With DFT (r2SCAN), we obtain for GaZr5S8 (space group C2/m) a mean atoms-in-molecules (AIM) basin volume for Ga of 29.2 Å³, a mean atoms-in-molecules (AIM) basin volume for Zr of 13.2 Å³ and a mean atoms-in-molecules (AIM) basin volume for S of 26.6 Å³.
Calculations on K2PbRh2O6 (space group C2/m) with DFT (r2SCAN) yield a mean atoms-in-molecules (AIM) basin volume for K of 18.5 Å³, a mean atoms-in-molecules (AIM) basin volume for Pb of 15.4 Å³, a mean atoms-in-molecules (AIM) basin volume for Rh of 12.5 Å³ and a mean atoms-in-molecules (AIM) basin volume for O of 13.4 Å³.
With DFT (r2SCAN), we obtain for Zr3Fe8Cu (space group R3m) a mean atoms-in-molecules (AIM) basin volume for Zr of 14.1 Å³, a mean atoms-in-molecules (AIM) basin volume for Fe of 14.2 Å³ and a mean atoms-in-molecules (AIM) basin volume for Cu of 14.9 Å³.
Calculations on Sc2ZrS3 (space group P6_3/mmc) with DFT (r2SCAN) yield a mean atoms-in-molecules (AIM) basin volume for Sc of 10.6 Å³, a mean atoms-in-molecules (AIM) basin volume for Zr of 15.7 Å³ and a mean atoms-in-molecules (AIM) basin volume for S of 23.2 Å³.
Calculations on Y5Si2Sb (space group I4/mcm) with DFT (r2SCAN) yield a mean atoms-in-molecules (AIM) basin volume for Y of 19.1 Å³, a mean atoms-in-molecules (AIM) basin volume for Si of 32.2 Å³ and a mean atoms-in-molecules (AIM) basin volume for Sb of 43.8 Å³.
With DFT (r2SCAN), we obtain for SrLa3Cu4O10 (space group Pm) a mean atoms-in-molecules (AIM) basin volume for Sr of 15.6 Å³, a mean atoms-in-molecules (AIM) basin volume for La of 17.2 Å³, a mean atoms-in-molecules (AIM) basin volume for Cu of 9.5 Å³ and a mean atoms-in-molecules (AIM) basin volume for O of 11.7 Å³.
Calculations on Co3Ge (space group Fm-3m) with DFT (r2SCAN) yield a mean atoms-in-molecules (AIM) basin volume for Co of 10.8 Å³ and a mean atoms-in-molecules (AIM) basin volume for Ge of 12.9 Å³.
Calculations on Ba6PoSe5 (space group C2/m) with r2SCAN+rVV10 yield a mean atoms-in-molecules (AIM) basin volume for Ba of 28.9 Å³, a mean atoms-in-molecules (AIM) basin volume for Po of 55.3 Å³ and a mean atoms-in-molecules (AIM) basin volume for Se of 44.5 Å³.
With DFT (r2SCAN), we obtain for La5O4(SeO3)2Br3 (space group C2/m) a mean atoms-in-molecules (AIM) basin volume for La of 19.1 Å³, a mean atoms-in-molecules (AIM) basin volume for Se of 15.7 Å³, a mean atoms-in-molecules (AIM) basin volume for Br of 37.6 Å³ and a mean atoms-in-molecules (AIM) basin volume for O of 14.3 Å³.
Calculations on La3Ga5NbO14 (space group C2) with DFT (r2SCAN) yield a mean atoms-in-molecules (AIM) basin volume for La of 18.9 Å³, a mean atoms-in-molecules (AIM) basin volume for Ga of 8.4 Å³, a mean atoms-in-molecules (AIM) basin volume for Nb of 10.6 Å³ and a mean atoms-in-molecules (AIM) basin volume for O of 14.0 Å³.
With r2SCAN+rVV10, we obtain for La6AsP3S2 (space group C2/m) a mean atoms-in-molecules (AIM) basin volume for La of 22.5 Å³, a mean atoms-in-molecules (AIM) basin volume for As of 34.2 Å³, a mean atoms-in-molecules (AIM) basin volume for P of 32.1 Å³ and a mean atoms-in-molecules (AIM) basin volume for S of 30.1 Å³.
With r2SCAN+rVV10, we obtain for CsRbSnTe2Se (space group C2/m) a mean atoms-in-molecules (AIM) basin volume for Cs of 42.6 Å³, a mean atoms-in-molecules (AIM) basin volume for Rb of 31.3 Å³, a mean atoms-in-molecules (AIM) basin volume for Sn of 24.7 Å³, a mean atoms-in-molecules (AIM) basin volume for Te of 54.7 Å³ and a mean atoms-in-molecules (AIM) basin volume for Se of 49.2 Å³.